Computed values

1. delta-Al3Ni2 (P-3m1), Bi substituting for Al (6-fold site), 1 in 18: DFT (PBEsol) ΔE_sub 2.48 eV
2. Pt9Hf2Sc (P4/mmm, #123), Y_{Hf} center, 1 of 8 replaced: r2SCAN meta-GGA density of electronic states g(E) within roughly 0.4 eV on either side of the Fermi level 0.389 states/eV per atom
3. ZnCd5STe5 (Pmm2, #25), neutral Cd_{i} center, 24 atoms per supercell, pure elements as reference: r2SCAN meta-GGA (remark: doubtful) ΔEf 1.98 eV
4. Cs2PdI2Cl4 (I4/mmm), (100) surface, 16.1 Å film: HISS E_vac − E_CBM 5.12 eV
5. RbKN6 (I422): HSEsol cell volume per atom 17.2 Å^3/atom
6. TaPd6Al (P4/mmm): DFT (PBEsol) density of electronic states g(E) within roughly 0.4 eV on either side of the Fermi level 0.207 states/eV per atom
7. Sc6Bi3TeS2 (C2/m): r²SCAN+SOC (remark: doubtful: it includes the strain energy of another functional's geometry) heat of formation -1.27 eV per atom
8. GaRhSb (F-43m, #216), (110) surface, film 6.5 angstroms in thickness: r2SCAN meta-GGA workfunction 4.63 eV
9. CoFeMn2 (I4/mmm, #139): DFT (PBEsol) (remark: doubtful) a 3.446 Å, c-axis lattice parameter 6.881 Å, D_calc 9.131 g/cc, mean nearest-neighbour distance 2.435 Å, minimum atomic pair distance r_min 2.435 Å
10. TlPbCsBr6 (P312, #149), (11-20) surface, film 7.5 angstroms in thickness: r2SCAN meta-GGA VBM depth below vacuum 6.95 eV
11. Ge2Si7C (R3m, #160): vdW-DF density of electronic states g(E) within roughly 0.2 eV on either side of the Fermi level 0.046 states/eV per atom
12. CuC3NH4I, neutral H vacancy (site 4 of 4) in a sheet, 40-atom cell: HSE06 hybrid DFT VBM depth below vacuum 5.31 eV
13. SnHf2Se6, free-standing 2D crystal: r²SCAN-L E_vac − E_CBM 5.49 eV
14. WNb5C2N4 (Imm2, #44), neutral V_{N} center (next to 6 Nb), 24 atoms per supercell, pure elements as reference: r2SCAN meta-GGA ΔEf 4.11 eV
15. Pd3Ag4 (Immm), (010) surface, 4.0 Å film: DFT (PBEsol) density of electronic states g(E) within roughly 0.2 eV on either side of the Fermi level 0.557 states/eV per atom
16. TaCs2Br4I2 (I4/mmm, #139): DFT (PBEsol) elastic tensor component C33 16.79 GPa, elastic tensor component C44 8.32 GPa, Hill-averaged Poisson ratio 0.263, polycrystalline longitudinal sound velocity 1.982 km s⁻¹, speed of sound (shear waves, polycrystal) 1.123 km s⁻¹, θD from elastic constants 112.4 K
17. Na2KCsTe2 (P2_1/m, #11): HSE06 hybrid DFT average distance d_avg from Te to the 4 nearest atoms 3.156 Å
18. NiRu2V (P4/mmm, #123): r2SCAN meta-GGA a 3.758 Å, c-axis lattice parameter 3.560 Å, D_calc 10.30 g/cc, mean nearest-neighbour distance 2.588 Å, average distance d_avg from V to the 12 nearest atoms 2.611 Å
19. Sb2Te2Se3 (C2/m, #12): GW (G₀W₀@r²SCAN) (remark: doubtful) calculated bandgap energy 0.58 eV
20. NiPt2Co2Fe5 (P4mm, #99), (110) surface, film 5.7 angstroms in thickness: r²SCAN+rVV10 magnetic moment per atom 2.06 μB per atom
21. TiAl3-type InPd3 (I4/mmm, #139): optB86b-vdW density of electronic states g(E) within roughly 0.4 eV on either side of the Fermi level 0.571 states/eV per atom
22. InPd2Np2 (P4/mbm, #127), (100) surface, film 7.5 angstroms in thickness: DFT-LDA (remark: not the ground state) workfunction 3.49 eV
23. In5CoHf (P4/mmm, #123), neutral Hf_{Co} center, simulation box of 28 atoms: HSE06 hybrid DFT density of electronic states g(E) within roughly 0.4 eV on either side of the Fermi level 0.398 states/eV per atom
24. Ir2WV (P4/mmm, #123), neutral Ir_{V} center, 32 atoms per supercell, pure elements as reference: SevenNet-0 (machine-learned potential) ΔEf 0.16 eV